DFT results

At the r2SCAN meta-GGA level, W migration by the interstitial mechanism in C (space group Fd-3m) (path: the lowest for long-range travel, charge 0) (remark: a rival form or path lies close; it may have changed its form; this method missed its lab check) shows a minimum hopping barrier among orientations at ε_biaxial = -2% in the (001) plane of 4.302 eV.